Simulation summary

| compound | system | theory | remark | molecular adsorption energy (negative if bound) [eV] |
|---|---|---|---|---|
| pristine amorphous HfO2 | bis(ethylcyclopentadienyl)ruthenium adsorbed, supercell area of 1.19 nm² | HSE06-D3(BJ)//r2SCAN+rVV10 | not checked against measurements; crowded by its periodic images; one patch of a glass that a learned potential made | -1.67 |